Calculated properties

1. adsorption system of AlCl3 on hydroxylated ZrO2(001) (monoclinic phase), 7.5 bridging OH nm^-2, intact molecule, surface coverage 0.93 nm^-2: r2SCAN+rVV10 (remark: not checked against measurements) adsorption energy (against half a free Al2Cl6 molecule) -2.12 eV
2. gas-phase dissociation SiCl3(NEtMe) → SiCl2(NEtMe) + Cl: ωB97M-V//ωB97X-D3(BJ) (remark: not checked against measurements) bond dissociation energy at 0 K 4.81 eV
3. regular O atom near the a-Al2O3/a-InGaZn4O7 interface, 0.2 Å into the amorphous Al2O3 from interface 1, total charge +1, reaction: O-H → H on another O, sought towards the channel's middle: HISS + transition-state theory with a kT/h prefactor (remark: one path at one site in one model; not checked against measurements) log10 of the zero-point-corrected reverse rate per second (at 125 °C) -2.7, log10 of the zero-point-corrected reverse rate per second (at 400 °C) 3.9
4. amorphous InGaZnO4 with a low mass density of 5.53 g cm⁻³, O atom (neighbours Ga at 1.81 Å (which has 4 O), Ga at 1.90 Å (4 O), In at 2.14 Å (6 O)), quenched structure 1, no defects, broadening of 1 eV, energy axis shifted so the ZnO peak matches experiment: r2SCAN with half a core hole (remark: not checked against measurements; a learned potential made the glass) peak cross-section of the O K-edge absorption (1st of 4 peaks) 0.78 Mb, peak cross-section of the O K-edge absorption (2nd of 4 peaks) 1.32 Mb, peak cross-section of the O K-edge absorption (3rd of 4 peaks) 1.07 Mb, peak cross-section of the O K-edge absorption (4th of 4 peaks) 0.41 Mb
5. Al(CH3CH(CH2)CH3)2(iPr-amd) adsorbed on Al/Ni-terminated NiAl(110), iPr-amd: N,N'-diisopropylacetamidinate: RPBE//rev-vdW-DF2 (remark: the same calculation in rev-vdW-DF2 missed its lab check) adsorption energy (negative if bound) 0.49 eV, formation energy (against Al(s), CH4(g), NH3(g) and H2(g)) 14.31 eV
6. Sn-substituted SiGe (F-43m, 1.56% Sn occupancy on the Ge site, 3.7×10²⁰ cm⁻³), ordered alloy, periodically repeated neutral dopants, lattice constants fixed at the undoped r2SCAN values, no SOC: LAK on r2SCAN geometries (remark: not checked against measurements) shift of the valence band edge on doping (aligned at the host's cores) 0.014 eV, spectral weight kept by the valence band edge 99 %, share of the valence band edge on Sn 1.8 %, shift of the conduction band edge on doping (aligned at the host's cores) 0.001 eV, spectral weight kept by the conduction band edge 99 %, share of the conduction band edge on Sn 0.9 %
7. Tl-doped SiGe (F-43m, 6.25% of Si sites substituted, 1.5×10²¹ cm⁻³), ordered alloy, periodically repeated neutral dopants, lattice constants fixed at the undoped r2SCAN values, no SOC: r²SCAN (remark: the same calculation in HSE06 missed its lab check) calculated change in the band gap (undoped host with as many holes in jellium) 0.032 eV, optical effective mass (undoped host with as many holes in jellium) 0.349 m_e, unscreened plasma energy (undoped host with as many holes in jellium) 2.41 eV
8. amorphous In-Ga-Zn oxide (In:Ga:Zn = 3:1:1), O atom (bonded to 4 In; 2.81 Å from the defect) at interstitial H (charge -1; as H on metal; nearest metals In at 1.8 Å, In at 2.2 Å, Ga at 2.9 Å, In at 3.0 Å and Zn at 3.7 Å): r²SCAN (remark: not checked against measurements; a learned potential made the glass; usually not the lowest form at this charge; includes a lasting rearrangement of the glass; without the cell's charged background, about 0.2 eV higher per unit of positive charge; with the core hole its sign may differ) initial-state O 1s binding-energy shift (relative to its element's mean in the defect-free film) -0.16 eV, initial-state O 1s binding-energy shift (relative to the same atom without the defect) -0.14 eV
9. amorphous In-Ga-O with In:Ga = 1:1, In atom (neighbours O at 2.09, 2.18, 2.19, 2.21, 2.22 and 2.42 Å; nearest metal Ga at 3.15 Å; 4.11 Å from the defect) at an O vacancy holding one H (charge 0; as H on metal; the missing O was bonded to 2 In and 1 Ga; nearest metals Ga at 1.8 Å, In at 2.3 Å, In at 2.6 Å, In at 3.7 Å and In at 3.7 Å): r²SCAN (remark: a learned potential made the glass; it may ionize in a larger cell; this form is never the stable one in HSE06) net s spin on the atom (in its PAW sphere) 0.005 electrons, net p spin on the atom (in its PAW sphere) 0.002 electrons, net d spin on the atom (in its PAW sphere) 0.000 electrons
10. bare Cu(111), reaction Si(nPr)Cl3 → Si(nPr)Cl2* + Cl* (Si(nPr)Cl3 = trichloro(propyl)silane), 0.88 nm² cell: RPBE//r2SCAN+rVV10 (remark: r2SCAN+rVV10 missed its lab check on barriers) activation barrier (from the adsorbed state) 1.36 eV, transition-state energy (relative to the separated reactants) 1.88 eV
11. decomposition of adsorbed SiHCl2 to adsorbed SiCl2 and adsorbed H on silicon-terminated TiSi(210) (indexed with b < c < a): rev-vdW-DF2 (remark: this method missed its lab check) activation barrier from the adsorbed reactant 0.51 eV
12. CuAu-I ordered InGaAs2 (P-4m2), vacancy of Ga, an ordered alloy, in its lowest form at each charge: r²SCAN (remark: the spin is unsure; not checked against measurements) transition level above valence band (-1/-2) 0.22 eV, pressure coefficient of the transition level's height above the valence band (-1/-2) -1 meV/GPa, pressure coefficient of the transition level's depth below the conduction band (-1/-2) 98 meV/GPa
13. the gas-phase dissociative ionization e⁻ + YH(OMe)2 → Y(OMe)2 + H⁺ + 2 e⁻: PBE0-D3(BJ)//ωB97X-D3(BJ) (remark: not checked against measurements) thermochemical threshold energy at 0 K 16.39 eV
14. NCO⁻ loss from Se(NCO)2⁻ to form Se(NCO) in the gas phase: ωB97M-V//ωB97X-D3(BJ) (remark: not checked against measurements) dissociation energy at 0 K 1.18 eV
15. the gas-phase dissociative electron attachment e⁻ + CoClBr2 → CoClBr + Br⁻: ωB97M-V//ωB97X-D3(BJ) (remark: not checked against measurements) thermochemical threshold energy at 0 K -2.23 eV
16. GaN, Zn substitutional on Ga (Zn_{Ga}), charge 0, spin 1/2, about Cs symmetry, nucleus: N with 3 Ga at 1.94 to 1.95 Å and 1 Zn at 2.15 Å, with the most spin: HSE06 principal ¹⁴N hyperfine value (smallest in size) -3.69 MHz, principal ¹⁴N hyperfine value (middle in size) -3.73 MHz, principal ¹⁴N hyperfine value (largest in size) 63.0 MHz, core-polarization part of the isotropic ¹⁴N hyperfine coupling -22.8 MHz
17. reaction 3 IrF6(g) + 19 SiH2I2(g) → Ir3Si5(s) + 9/2 SiF4(g) + 19/2 SiI4(g) + 19 H2(g): ωB97M(2) with measured sublimation enthalpies and rev-vdW-DF2's formation energy of the solid (remark: the same calculation in ωB97M-V missed its lab check) reaction enthalpy at 298 K -50.72 eV
18. amorphous SiO2 with 4.1 OH/nm², reaction O-H* + MoCp2H2 → O-MoH(C5H5)2* + H2 (MoCp2H2 = bis(cyclopentadienyl)dihydridomolybdenum) at a full inhibitor layer of bis(dimethylamino)dimethylsilane (bound by SiMe2(NMe2)2 + H* → SiC4H12N* + C2H7N; 2.1 per nm²), supercell area of 1.45 nm²: ωB97M-V//r2SCAN+rVV10 (remark: not checked against measurements; one patch of a glass that a learned potential made; the separated products may be too high; the slab has a lower form) reaction energy (from the separated reactants to the separated products) 0.38 eV
19. dissociation of W(CO)5(OH2)⁺ into W(CO)4(OH2)⁺ and CO in the gas phase: ωB97M-V//ωB97X-D3(BJ) (remark: not checked against measurements; far from the other functionals) dissociation energy at 0 K 1.52 eV
20. H⁺ fragment ion production via e⁻ + AlH(OH2) → Al(OH2) + H⁺ + 2e⁻ in the gas phase: r2SCAN-D4//ωB97X-D3(BJ) (remark: not checked against measurements; a structure keeps a stray imaginary mode) thermochemical threshold energy at 0 K 16.58 eV
21. Ge(100)-(2×1), with one OH and one H on each dimer, and every OH on the same side of the row, band of the bend of OH bonded to Ge (the lower in wavenumber of 2 such; one mode per cell) at the reacting site after the step O-H* + SiMe3(NMe2) → O-SiMe3* + HNMe2, 1.3 nm² cell: r2SCAN+rVV10 (remark: the product may have lower forms) harmonic wavenumber 916 cm-1, harmonic wavenumber with D in place of H 681 cm-1
22. a Ge dangling bond (backed by three Ge) near the interface of GeO2 on Ge(001), 1.5 Å into the Ge from interface 2, total charge 0, reaction: Ge-H → bare Ge + H on a nearby anion: r²SCAN (remark: one path at one site in one model; only H's modes are counted; not checked against measurements) zero-point correction to the forward barrier (with hydrogen) -0.077 eV, zero-point correction to the forward barrier (with deuterium) -0.054 eV, zero-point correction to the reverse barrier (with hydrogen) -0.149 eV, zero-point correction to the reverse barrier (with deuterium) -0.105 eV, zero-point correction to the reaction energy (with hydrogen) 0.072 eV, zero-point correction to the reaction energy (with deuterium) 0.051 eV
23. OH-terminated α-Al2O3(0001) with 15.3 bridging OH nm⁻², band of the skeletal bend at Al bonded to six O (mixed with the Hf-O stretch of O bonded to two Al and Hf; Al-O stretch of O bonded to two Al and Hf; one mode per cell) at the reacting site after the step O-H* + HfCl4 → O-HfCl3* + HCl, simulation cell of 1.4 nm²: rev-vdW-DF2 (remark: not checked against measurements; the product may have lower forms) infrared intensity (per cell, field normal to the surface) 110 km/mol
24. perovskite cell of 8 SrTiO3 units with 4 of its strontium atoms replaced by barium, one quasi-random cell, (001) film clamped to the lattice of SrVO3, space group P42mc, pseudocubic axes a ≤ b: PBEsol (remark: not checked against measurements; for one orientation of the dopants; the cell is polar, so this may be a frozen ferroelectric's response; omits the quantum motion that keeps real SrTiO3 non-polar; includes local shifts around the defects) ionic polarization from formal charges 41.5 μC/cm²
25. pristine anatase TiO2(101), etch step Br2(g) → Br (on 1 O) + Br (on 1 Ti) (Br2 breaking its Br-Br bond), in-plane cell area of 1.16 nm²: rev-vdW-DF2//r2SCAN+rVV10 (remark: not checked against measurements; a lower path may exist) activation barrier (from the adsorbed state) 1.11 eV, transition-state energy (relative to the separated reactants) 0.66 eV, reverse barrier 0.31 eV, overall barrier (largest rise from any state to a later one) 1.11 eV
26. halite-type Al0.67Sc0.33N with indium replacing 12.5% of the host cations, 0 GPa, Al26Sc16In6N48 quasirandom supercell, single configuration: HSE06 on r2SCAN+rVV10 geometries (remark: not checked against measurements) highest filled level relative to the wurtzite phase's (aligned at the anions) 0.90 eV, lowest empty level relative to the wurtzite phase's (aligned at the anions) -0.44 eV
27. Σ75 (7-51)[11-2] symmetric tilt grain boundary in rock-salt HfN: RPBE (remark: not checked against measurements) grain boundary energy 1.640 J/m²
28. (110)Si/SiO2 structure, O atom (bonded to 2 Si at 1.62 to 1.66 Å with an angle of 142°; 3.3 Å from the defect's centre; 0.9 Å into the amorphous SiO2 from the interface) at a Si dangling bond (backed by three Si, a centre of the Pb family) (charge 0; spin moment 1 μB; 0.8 Å into the Si from the interface) in a stack: PBEsol ΔSCF on HSE06 geometries (remark: atoms' shifts narrowly missed their lab check; one small model of the interface; the mean of any spin-split line) core-level O 1s binding-energy shift (relative to the same atom without the defect) -0.01 eV
29. MgO, Sr substitutional on Mg (Sr_{Mg}), charge state 0, 1×10²⁰ defects per cm³: PBEsol (partly with r2SCAN force constants) + T-matrix and Boltzmann transport (remark: the same calculation in r2SCAN missed its lab check) mean phonon-defect scattering rate from the mass change alone (2 THz) 0.94 ns⁻¹, mean phonon-defect scattering rate from the mass change alone (3 THz) 8.7 ns⁻¹, mean phonon-defect scattering rate from the mass change alone (4 THz) 86 ns⁻¹, mean phonon-defect scattering rate from the mass change alone (6 THz) 100 ns⁻¹, mean phonon-defect scattering rate from the mass change alone (8 THz) 28 ns⁻¹, mean phonon-defect scattering rate from the mass change alone (12 THz) 19 ns⁻¹
30. 4H-SiC(0001), with one H on each top Si atom, reaction Si-H* + aniline → Si-NHPh* + H2, 0.98 nm² cell: ωB97M-V//r2SCAN+rVV10 (remark: r2SCAN+rVV10 missed its lab check on barriers; on the hexagonally stacked one of this polytype's two terraces) activation barrier (from the adsorbed state) 2.19 eV, transition-state energy (relative to the separated reactants) 1.62 eV
31. BN (F-43m), interstitial Ru: r²SCAN (remark: the spin is unsure; a lower state may be missing) unpaired electrons (charge +2) 0.0, unpaired electrons (charge +1) 1, unpaired electrons (charge 0) 0.0, unpaired electrons (charge -1) 1, unpaired electrons (charge -2) 0.0, local moment on the Ru atom (charge +1, in its PAW sphere) 0.09 μB
32. fourth transition state in the aqueous cleavage of the Ge-O bond of Ge(OH)3-OGe(OH)3 (a cluster model of GeO2) by water, 3 further explicit waters, in pure water, associative path; at this point: Ge-O breaks: B3LYP-D4/C-PCM Ge-O distance (bond to the leaving group) 2.386 Å, magnitude of the imaginary frequency 78 cm-1